DFT results

Crystal	System	Functional	Remark	NQCC C_Q for ¹⁷O [MHz]	η (EFG)
non-crystalline InGaZnO4 formed by cooling at 3 kelvin per picosecond	O atom (neighbours Ga at 1.82 Å (which has 4 O), Zn at 1.98 Å (5 O), Zn at 2.03 Å (4 O), In at 2.24 Å (6 O); 2.3 Å from the defect) at an O vacancy (charge +2; the missing O was bonded to 2 Ga and 2 Zn; nearest metals Ga at 2.1 Å, Zn at 2.2 Å, Zn at 2.3 Å, Ga at 2.3 Å and In at 3.4 Å)	r²SCAN	such values missed their lab check; a learned potential made the glass; the sign means little, as η is near 1	-2.66	0.92